First-principles data

Q: What does r2SCAN on r2SCAN+rVV10 geometries give for a vacuum-separated HfO2 (101) slab containing 6 cation planes and constructed from the tetragonal structure (space group P42/nmc) (indexed on a 3.6 × 3.6 × 5.2 Å cell, bare, doped with 1 Ti for Hf per 45 Å² cell, dopants in the outermost cation layer) (remark: the same calculation in r2SCAN+rVV10 missed its lab check; includes the doped film's leaving its phase)?
A: The segregation energy, E(Ti at this site) − E(Ti at film center) is -1.095 eV per Ti.

Q: What does r2SCAN on r2SCAN+rVV10 geometries give for a substrate-free Hf0.5Zr0.5O2 film with a thickness of 6 cation layers, cut parallel to the (001) plane of the polar Pca21 crystal (polar axis c, Hf and Zr in alternate planes, 1×2 cell, with 2 × (OH⁻ added on the positive face and H⁺ added on the negative face), doped with 1 Ti for Hf per 53 Å² cell, dopants in the outermost cation layer at the polarization's positive face) (remark: the same calculation in r2SCAN+rVV10 missed its lab check)?
A: The segregation energy, E(Ti at this site) − E(Ti at film center) is -0.893 eV per Ti.